r2SCAN+rVV10 gives rhombohedral RbLi2SbI6 in R-3 an energy of formation of -1.02 eV per atom. r²SCAN predicts that K3Li(SeO3)2 in P-3m1 has an energy of formation of -1.59 eV per atom. r²SCAN predicts that Sc6Mn5Al7 in P63/mcm has an energy of formation of -0.44 eV per atom. r²SCAN predicts that rhombohedral LuCu3S3 in R-3 has an energy of formation of -0.98 eV per atom.